LAK on r²SCAN geometries gives SnO2 (space group P42/mnm) with 1.04% of the O atoms replaced by Br (5.7×10²⁰ cm⁻³) (periodic array of neutral dopants, at the undoped r2SCAN lattice, site symmetry mm2, no spin-orbit coupling) (remark: the same calculation in HSE06 missed its lab check; another form is close in energy, and other methods may prefer it) a BM shift (undoped host, RBA, same electron density n) of 0.990 eV, an optical mass m_opt of the unperturbed host bands filled to the same electron concentration of 0.350 m0 and an unscreened plasma energy of the undoped host in the rigid-band approximation at the same electron concentration of 1.50 eV.
LAK on r²SCAN geometries predicts that InGaZnO4 (R3m) with [H_O] = 4.9×10²⁰ cm⁻³ (1% of all O sites) (crystal with Ga and Zn in separate layers, periodic array of neutral dopants, site beside 1 Ga and 3 Zn, at the undoped r2SCAN lattice, no spin-orbit coupling) (remark: the same calculation in HSE06 missed its lab check) has a BM shift (undoped host, RBA, same electron density n) of 0.766 eV, an optical mass m_opt of the unperturbed host bands filled to the same electron concentration of 0.359 m0 and an unscreened plasma energy of the undoped host in the rigid-band approximation at the same electron concentration of 1.37 eV.
LAK on r²SCAN geometries gives Zn2SnO4 (P4122) with 12.5% Sb substitution for Sn (1.5×10²¹ cm⁻³) (periodic array of neutral dopants, at the undoped r2SCAN lattice, no spin-orbit coupling) (remark: the same calculation in HSE06 missed its lab check) a BM shift (undoped host, RBA, same electron density n) of 1.357 eV, an optical mass m_opt of the unperturbed host bands filled to the same electron concentration of 0.466 m0 and an unscreened plasma energy of the undoped host in the rigid-band approximation at the same electron concentration of 2.14 eV.
HSE06 on r²SCAN+rVV10 geometries predicts that As_Se-substituted γ-InSe (R3m) at an As fraction of 3.12% on the Se site, 5.3×10²⁰ cm⁻³ (bulk layered crystal, periodic array of neutral dopants, site beside 3 In (in its layer's lower half, along z), at the undoped r2SCAN+rVV10 lattice, site symmetry 3m, no spin-orbit coupling) (remark: this method missed its lab check; another form is close in energy, and other methods may prefer it) has an energy upshift ΔE of the fundamental absorption edge of 0.438 eV.
HSE06 on r²SCAN geometries gives boron-doped R3m InGaZnO4 with a dopant concentration of 3.1×10²¹ cm⁻³ (25% of the zinc sites) (crystal with Ga and Zn in separate layers, periodic array of neutral dopants, at the undoped r2SCAN lattice, site symmetry m, no spin-orbit coupling) (remark: this method missed its lab check; the host is distorted throughout the cell; another form is close in energy, and other methods may prefer it) a BM shift (undoped host, RBA, same electron density n) of 2.012 eV, an optical mass m_opt of the unperturbed host bands filled to the same electron concentration of 0.637 m0 and an unscreened plasma energy of the undoped host in the rigid-band approximation at the same electron concentration of 2.58 eV.
LAK on r²SCAN geometries gives crystalline GaSb (F-43m) containing 6.25 Si_Sb impurities per hundred Sb sites (1.1×10²¹ cm⁻³) (periodic array of neutral dopants, at the undoped r2SCAN+rVV10 lattice, no spin-orbit coupling) (remark: the same calculation in HSE06 missed its lab check) an energy upshift ΔE of the fundamental absorption edge of 0.696 eV, an optical (conductivity) effective mass of holes of 0.359 m0 and an unscreened plasma frequency of 2.05 eV.
TASK on r²SCAN geometries predicts that tin-doped InSb (F-43m) with a dopant concentration of 4.5×10²⁰ atoms/cm³ (3.12% of the indium replaced) (periodic array of neutral dopants, at the undoped r2SCAN+rVV10 lattice, no spin-orbit coupling) (remark: the same calculation in HSE06 missed its lab check; the sampled k-points may miss some valleys) has an increase in the absorption threshold energy on adding the same number of electrons to the undoped host in jellium of 1.076 eV, an electron optical mass in the jellium-doped pure host at equal carrier density of 0.191 m0 and a bare plasma energy of the jellium-doped host at the same electron density of 1.80 eV.
HSE06 on r²SCAN geometries gives arsenic-doped CdTe (F-43m) with a dopant concentration of 4.5×10²⁰ atoms/cm³ (3.12% of the tellurium replaced) (periodic array of neutral dopants, at the undoped r2SCAN+rVV10 lattice, no spin-orbit coupling) (remark: this method missed its lab check) an energy upshift ΔE of the fundamental absorption edge of 0.176 eV, an optical (conductivity) effective mass of holes of 0.598 m0 and an unscreened plasma frequency of 1.02 eV.
LAK on r²SCAN geometries gives GaAlAs2 (space group P-4m2) in which Te replaces 3.12% of the As atoms (6.8×10²⁰ cm⁻³) (ordered alloy, periodic array of neutral dopants, at the undoped r2SCAN lattice, no spin-orbit coupling) (remark: the same calculation in HSE06 missed its lab check) a BM shift (undoped host, RBA, same electron density n) of 0.254 eV, an optical mass m_opt of the unperturbed host bands filled to the same electron concentration of 0.354 m0 and an unscreened plasma energy of the undoped host in the rigid-band approximation at the same electron concentration of 1.63 eV.
HSE06 on r²SCAN geometries predicts that crystalline ZnTe (F-43m) containing 6.25 Cl_Te impurities per hundred Te sites (1.1×10²¹ cm⁻³) (periodic array of neutral dopants, at the undoped r2SCAN+rVV10 lattice, no spin-orbit coupling) (remark: this method missed its lab check) has a BM shift (undoped host, RBA, same electron density n) of 0.815 eV, an optical mass m_opt of the unperturbed host bands filled to the same electron concentration of 0.276 m0 and an unscreened plasma energy of the undoped host in the rigid-band approximation at the same electron concentration of 2.35 eV.
LAK on r²SCAN geometries predicts that N-site-doped InN (P63mc, [Te]/([Te]+[N]) = 6.25%, N_Te = 2.0×10²¹ cm⁻³) (periodic array of neutral dopants, at the undoped r2SCAN lattice, no spin-orbit coupling) (remark: the same calculation in HSE06 missed its lab check) has a BM shift (undoped host, RBA, same electron density n) of 2.276 eV, an optical mass m_opt of the unperturbed host bands filled to the same electron concentration of 0.556 m0 and an unscreened plasma energy of the undoped host in the rigid-band approximation at the same electron concentration of 2.23 eV.
r²SCAN predicts that CdTe (F-43m) with Br on 3.12% of the Te sites (4.5×10²⁰ cm⁻³) (periodic array of neutral dopants, at the undoped r2SCAN+rVV10 lattice, no spin-orbit coupling) (remark: the same calculation in HSE06 missed its lab check) has a BM shift (undoped host, RBA, same electron density n) of 1.109 eV, an optical mass m_opt of the unperturbed host bands filled to the same electron concentration of 0.360 m0 and an unscreened plasma energy of the undoped host in the rigid-band approximation at the same electron concentration of 1.31 eV.
LAK on r²SCAN geometries gives crystalline ZnTe (F-43m) containing 6.25 Al_Zn impurities per hundred Zn sites (1.1×10²¹ cm⁻³) (periodic array of neutral dopants, at the undoped r2SCAN+rVV10 lattice, no spin-orbit coupling) (remark: the same calculation in HSE06 missed its lab check; the sampled k-points may miss some valleys) an increase in the absorption threshold energy on adding the same number of electrons to the undoped host in jellium of 0.624 eV, an electron optical mass in the jellium-doped pure host at equal carrier density of 0.290 m0 and a bare plasma energy of the jellium-doped host at the same electron density of 2.30 eV.
r²SCAN predicts that phosphorus-doped ZnTe (F-43m) with a dopant concentration of 5.6×10²⁰ atoms/cm³ (3.12% of the tellurium replaced) (periodic array of neutral dopants, at the undoped r2SCAN+rVV10 lattice, no spin-orbit coupling) (remark: the same calculation in HSE06 missed its lab check) has an energy upshift ΔE of the fundamental absorption edge of 0.251 eV, an optical (conductivity) effective mass of holes of 0.533 m0 and an unscreened plasma frequency of 1.20 eV.
r²SCAN predicts that GaAlAs2 (space group P-4m2) in which Te replaces 1.56% of the As atoms (3.4×10²⁰ cm⁻³) (ordered alloy, periodic array of neutral dopants, at the undoped r2SCAN lattice, no spin-orbit coupling) (remark: the same calculation in HSE06 missed its lab check) has a BM shift (undoped host, RBA, same electron density n) of 0.312 eV, an optical mass m_opt of the unperturbed host bands filled to the same electron concentration of 0.277 m0 and an unscreened plasma energy of the undoped host in the rigid-band approximation at the same electron concentration of 1.31 eV.
LAK on r²SCAN geometries predicts that Zn2SnO4 (P4122) with Ga on 3.12% of the Zn sites (7.7×10²⁰ cm⁻³) (periodic array of neutral dopants, site beside 6 O, at the undoped r2SCAN lattice, site symmetry 2, no spin-orbit coupling) (remark: the same calculation in HSE06 missed its lab check; another form is close in energy, and other methods may prefer it) has a BM shift (undoped host, RBA, same electron density n) of 0.942 eV, an optical mass m_opt of the unperturbed host bands filled to the same electron concentration of 0.400 m0 and an unscreened plasma energy of the undoped host in the rigid-band approximation at the same electron concentration of 1.63 eV.
r²SCAN gives 1.56 at.% Cd-substituted Ge (Fd-3m, impurity density 6.8×10²⁰ cm⁻³) (periodic array of neutral dopants, at the undoped r2SCAN lattice, no spin-orbit coupling, conduction band edge taken at L) (remark: the same calculation in HSE06 missed its lab check) a Burstein–Moss shift of the undoped host at the same hole concentration in the rigid-band approximation of 0.923 eV, an optical effective mass of the undoped host at the same hole concentration in the rigid-band approximation of 0.316 m0 and an unscreened ħω_p (undoped host, rigid bands, same hole concentration) of 2.44 eV.
TASK on r²SCAN geometries gives InGaZnO4 (R3m) with [Br_O] = 7.7×10²⁰ cm⁻³ (1.56% of all O sites) (crystal with Ga and Zn in separate layers, periodic array of neutral dopants, site beside 1 Ga and 3 Zn, at the undoped r2SCAN lattice, no spin-orbit coupling) (remark: the same calculation in HSE06 missed its lab check) a BM shift (undoped host, RBA, same electron density n) of 0.922 eV, an optical mass m_opt of the unperturbed host bands filled to the same electron concentration of 0.402 m0 and an unscreened plasma energy of the undoped host in the rigid-band approximation at the same electron concentration of 1.62 eV.
HSE06 on r²SCAN geometries gives I_S-doped cubic ZnS (F-43m) at 6.25% S-site occupancy (1.6×10^21 cm^-3) (periodic array of neutral dopants, at the undoped r2SCAN lattice, no spin-orbit coupling) (remark: this method missed its lab check; the sampled k-points may miss some valleys) an increase in the absorption threshold energy on adding the same number of electrons to the undoped host in jellium of 1.252 eV, an electron optical mass in the jellium-doped pure host at equal carrier density of 0.462 m0 and a bare plasma energy of the jellium-doped host at the same electron density of 2.18 eV.
r²SCAN predicts that Zn2SnO4 (P4122) with Cl on 3.12% of the O sites (1.5×10²¹ cm⁻³) (periodic array of neutral dopants, site beside 3 Zn and 1 Sn, at the undoped r2SCAN lattice, site symmetry 1, no spin-orbit coupling) (remark: the same calculation in HSE06 missed its lab check) has a BM shift (undoped host, RBA, same electron density n) of 1.375 eV, an optical mass m_opt of the unperturbed host bands filled to the same electron concentration of 0.471 m0 and an unscreened plasma energy of the undoped host in the rigid-band approximation at the same electron concentration of 2.13 eV.
HSE06 on r²SCAN geometries predicts that crystalline GaSb (F-43m) containing 6.25 Si_Ga impurities per hundred Ga sites (1.1×10²¹ cm⁻³) (periodic array of neutral dopants, at the undoped r2SCAN+rVV10 lattice, no spin-orbit coupling) (remark: this method missed its lab check) has a BM shift (undoped host, RBA, same electron density n) of 0.681 eV, an optical mass m_opt of the unperturbed host bands filled to the same electron concentration of 0.203 m0 and an unscreened plasma energy of the undoped host in the rigid-band approximation at the same electron concentration of 2.73 eV.
LAK on r²SCAN+rVV10 geometries gives Zn_In-substituted γ-InSe (R3m) at an Zn fraction of 2% on the In site, 3.4×10²⁰ cm⁻³ (bulk layered crystal, periodic array of neutral dopants, site beside 3 Se and 1 In (in its layer's lower half, along z), at the undoped r2SCAN+rVV10 lattice, site symmetry 3m, no spin-orbit coupling) (remark: the same calculation in HSE06 missed its lab check; another form is close in energy, and other methods may prefer it) an energy upshift ΔE of the fundamental absorption edge of 0.398 eV, an optical (conductivity) effective mass of holes of 0.519 m0 and an unscreened plasma frequency of 0.950 eV.